First-principles data

crystal	space group	system	theory	remark	result
orthorhombic strontium bismuth tantalum oxide	Cmc2₁, No. 36	point defect Mnᵢ	G0W0 from r2SCAN + r2SCAN relaxation energies	a lower state may be missing; less sure for a partly filled d or f shell; an unsure finite-size correction; the carriers may be the host's own; a charge may not be stable; the host's gap is unsure; a doubtful quasiparticle; not converged with the cell's size; not checked against measurements	transition level above valence band (+7/+6) 0.46 eV
normal spinel magnesium aluminium oxide	-	point defect P_Al	DD-RSH-CAM	the host's gap may be too wide	transition level above valence band (+2/0) 6.10 eV; transition level below conduction band (+2/0) 3.13 eV
alpha-Al2O3	R-3c	Ge on Al's site next to a vacancy of O, net spin 0 μB at charge +3 and 1 μB at charge +2, in a metastable form at charge +3	r2SCAN	one charge is never the lowest (negative U); the pair isn't bound at some charges; this method missed its lab check	transition level above valence band (+3/+2) 1.38 eV; transition level below conduction band (+3/+2) 5.77 eV
extra Ni atom in borophosphosilicate glass at a 3:2:14 ratio of B to P to Si	-	mean over cells' lowest sites	r2SCAN+rVV10 on r2SCAN geometries	not checked against measurements; the glass is a bond-switching model	transition level above valence band (+2/+1) 1.41 eV; transition level above valence band (+1/0) 3.83 eV; transition level above valence band (0/-1) 3.92 eV
Dy2O3	Ia-3	interstitial Ru	DD-RSH-CAM	a lower state may be missing; less sure for a partly filled d or f shell; an unsure finite-size correction; a charge may not be stable; the carriers may be the host's own; the host's gap may be too wide; this method missed its lab check	transition level above valence band (+6/+5) 0.56 eV; transition level below conduction band (+6/+5) 6.17 eV
zircon (ZrSiO₄)	-	point defect Mo_Zr	HSE06	less sure for a partly filled d or f shell; the carriers may be the host's own; a charge may not be stable; the host's gap may be too narrow	transition level above valence band (-1/-2) 6.04 eV; transition level below conduction band (-1/-2) 0.42 eV
c-diindium trioxide	-	nearest-neighbor V_In–N_O pair, on the In site with 6 O neighbours at a mean 2.19 Å, net spin 0 μB at charge +2 and 1 μB at charge +1	HISS	it has rearranged away from the named sites; one charge is never the lowest (negative U); this method missed its lab check	transition level above valence band (+2/+1) 2.83 eV; transition level below conduction band (+2/+1) 0.72 eV
wurtzite gallium mononitride	-	nearest-neighbor Hᵢ–S_N pair, net spin 1 μB at charge +1 and 0 μB at charge 0, in a metastable form at charge +1	HSE06	one charge is never the lowest (negative U); the pair isn't bound at some charges	transition level above valence band (+1/0) 1.29 eV; transition level below conduction band (+1/0) 1.92 eV
CaF2	Fm-3m	La on Ca's site next to Na on Ca's site, in its lowest form at each charge	DD-r2SCAN	not checked against measurements	transition level above valence band (+1/0) 2.82 eV; pressure coefficient of the transition level's height above the valence band (+1/0) -8 meV/GPa; pressure coefficient of the transition level's depth below the conduction band (+1/0) 79 meV/GPa
an extra Nb atom in amorphous Si3N4	-	mean over cells' lowest sites	PBEsol on r2SCAN geometries	not checked against measurements; a learned potential made the glass; the guest binds to a flaw of the glass in some cells; this method may prefer other sites	transition level above valence band (+3/+2) 0.06 eV; transition level above valence band (+2/+1) 1.11 eV; transition level above valence band (+1/0) 1.68 eV
ordered Hf₀.₅Zr₀.₅O₂	Pc, No. 7	nearest-neighbor Y_Zr–Al_Zr pair, an ordered alloy, in its lowest form at each charge	DD-r2SCAN	the pair may not be bound; its two charges lie on unlike sites or axes; not checked against measurements	transition level above valence band (0/-2) 1.72 eV; pressure coefficient of the transition level's height above the valence band (0/-2) -5 meV/GPa; pressure coefficient of the transition level's depth below the conduction band (0/-2) 18 meV/GPa
polar orthorhombic hafnium(IV) oxide	Pca2₁, No. 29	nearest-neighbor Zr_Hf–F_O pair, in its lowest form at each charge	HSE06	not checked against measurements	transition level above valence band (+1/0) 5.31 eV; pressure coefficient of the transition level's height above the valence band (+1/0) 15 meV/GPa; pressure coefficient of the transition level's depth below the conduction band (+1/0) -6 meV/GPa
extra Co atom at an interstitial site inside free-standing monolayer InSe	-	-	rev-vdW-DF2	such values missed their lab check	transition level above valence band (0/-1) 1.37 eV; transition level below conduction band (0/-1) 0.09 eV; transition level relative to the vacuum level (0/-1) -4.79 eV
ordered Mg₀.₇₅Cd₀.₂₅Te	P-43m, No. 215	point defect Hᵢ, an ordered alloy	G0W0 from r2SCAN + r2SCAN+rVV10 relaxation energies	a lower state may be missing; spin-orbit coupling matters here, and is left out; the host's gap may be too narrow; not converged with the cell's size; not checked against measurements	transition level above valence band (+1/-1) 1.62 eV
zinc-blende ZnSe	F-43m, No. 216	point defect Ge_Zn, net spin 1 μB at charge +1 and 0 μB at charge 0	DD-r2SCAN	-	transition level above valence band (+1/0) 1.46 eV; transition level below conduction band (+1/0) 1.35 eV
α-quartz silicon(IV) oxide	P3₂21, No. 154	nearest-neighbor N_O–Mg_Si pair, in its lowest form at each charge	DD-r2SCAN	its two charges lie on unlike sites or axes; not checked against measurements	transition level above valence band (+1/0) 4.24 eV
2H-molybdenum(IV) selenide	-	point defect Kᵢ	DD-RSH-CAM + a hydrogenic model with r2SCAN's band mass	a lower state may be missing; this method missed its lab check	transition level above valence band (+1/0) 1.33 eV; transition level below conduction band (+1/0) 0.05 eV
cubic yttrium sesquioxide	-	vanadium dopant on an yttrium site, on the Y site with 6 O neighbours at a mean 2.28 Å, net spin 0 μB at charge +2 and 1 μB at charge +1	HSE06	-	transition level above valence band (+2/+1) 1.99 eV; transition level below conduction band (+2/+1) 3.67 eV
B4C	Cm	interstitial Mn	r2SCAN with HSE06 band edges	a lower state may be missing; less sure for a partly filled d or f shell; the host's gap may be too narrow	transition level above valence band (+2/+1) 1.14 eV; transition level below conduction band (+2/+1) 2.66 eV; transition level above valence band (+1/0) 1.81 eV; transition level below conduction band (+1/0) 1.98 eV; transition level above valence band (0/-1) 2.76 eV; transition level below conduction band (0/-1) 1.04 eV
zinc-blende gallium monoarsenide	-	nearest-neighbor Liᵢ–Ga_As pair, in its lowest form at each charge	r2SCAN	-	transition level above valence band (0/-1) 0.24 eV; pressure coefficient of the transition level's height above the valence band (0/-1) 0 meV/GPa; pressure coefficient of the transition level's depth below the conduction band (0/-1) 111 meV/GPa
zinc-blende indium monophosphide	-	point defect Tc_In, net spin 1 μB at charge +1 and 0 μB at charge 0	r2SCAN	this method missed its lab check	transition level above valence band (+1/0) 0.26 eV; transition level below conduction band (+1/0) 0.77 eV
ordered Mg₀.₅Zn₀.₅Se	P-4m2, No. 115	point defect Ru_Zn, an ordered alloy	r2SCAN+rVV10 with HSE06 band edges	less sure for a partly filled d or f shell; the host's gap may be too narrow	transition level above valence band (+2/+1) 0.59 eV; transition level below conduction band (+2/+1) 2.35 eV; transition level above valence band (+1/0) 1.09 eV; transition level below conduction band (+1/0) 1.85 eV; transition level above valence band (0/-1) 2.31 eV; transition level below conduction band (0/-1) 0.63 eV
interstitial W impurity in hydrogenated silicon carbonitride dielectric (amorphous SiCN:H, [H] = 21 at.%)	-	mean over cells' lowest sites	r2SCAN	not checked against measurements; the glass is a bond-switching model; the guest binds to a flaw of the glass in some cells	transition level above valence band (+3/+2) 0.10 eV; transition level above valence band (+2/+1) 0.29 eV; transition level above valence band (+1/0) 0.78 eV
O_i in a-In-Ga-Zn-O (In:Ga:Zn = 2:1:1)	-	at a site where it rests at charge 0 as a peroxide ion, with O bonded to In at 2.25 Å, In at 2.27 Å, In at 2.28 Å, and O bonded to In at 2.15 Å, In at 2.59 Å	r2SCAN	a learned potential made the glass; not checked against measurements, and a related check on crystals missed; one site in one model	transition level above valence band (0/-2) 0.24 eV
4H-carborundum	-	nearest-neighbor Sc_Si–Al_Si pair, in its lowest form at each charge	DD-r2SCAN	the pair may not be bound; its two charges lie on unlike sites or axes; not checked against measurements	transition level above valence band (-1/-2) 1.34 eV; pressure coefficient of the transition level's height above the valence band (-1/-2) 7 meV/GPa; pressure coefficient of the transition level's depth below the conduction band (-1/-2) -4 meV/GPa
2H-aluminium nitride	-	point defect Re_Al, net spin 5 μB at charge -1 and 4 μB at charge -2, in a metastable form at charge -2	DD-r2SCAN	-	transition level above valence band (-1/-2) 5.74 eV; transition level below conduction band (-1/-2) 0.91 eV
Ni atom adsorbed on the surface of a freestanding 1T-PtS₂ monolayer	-	-	dielectric-dependent range-separated hybrid r2SCAN	at one charge the adatom has sunk in, nearly as a split interstitial; the same atoms are lower as another defect; such values missed their lab check	transition level above valence band (0/-1) 2.26 eV; transition level below conduction band (0/-1) 0.90 eV; transition level relative to the vacuum level (0/-1) -5.00 eV
antiferrodistortive strontium titanium trioxide	-	point defect Mn_Ti, net spin 3 μB at charge 0 and 4 μB at charge -1	DD-r2SCAN	depends on the cell's size; may include a distortion of the host itself	transition level above valence band (0/-1) 2.35 eV; transition level below conduction band (0/-1) 1.40 eV
wurtzite ZnO	P63mc	Cu on Zn's site next to N on O's site, in its lowest form at each charge	r2SCAN	one charge would lose its carrier to a band; not checked against measurements	transition level above valence band (+2/0) -0.38 eV; pressure coefficient of the transition level's height above the valence band (+2/0) -59 meV/GPa; pressure coefficient of the transition level's depth below the conduction band (+2/0) 69 meV/GPa
monoclinic zirconium(IV) oxide	-	point defect Cᵢ, net spin 0 μB at charge 0 and 1 μB at charge -1, in a metastable form at charge 0	HISS	one charge is never the lowest (negative U); this method missed its lab check	transition level above valence band (0/-1) 4.30 eV; transition level below conduction band (0/-1) 1.83 eV
diamond-cubic Ge	Fd-3m	B on Ge's site next to N on Ge's site, net spin 0 μB at charge 0 and 1 μB at charge -1	DD-r2SCAN	the pair isn't bound at some charges	transition level above valence band (0/-1) 0.48 eV; transition level below conduction band (0/-1) 0.22 eV
sinoite (disilicon dinitride oxide)	-	point defect B_O	G0W0 from r2SCAN + r2SCAN relaxation energies	an unsure finite-size correction; the host's gap may be too narrow; not converged with the cell's size; not checked against measurements	transition level above valence band (-2/-3) 6.75 eV